DFT results

## ZrGeO4 (P2/c)
DFT-r2SCAN results
calculated smallest direct gap: 4.50 eV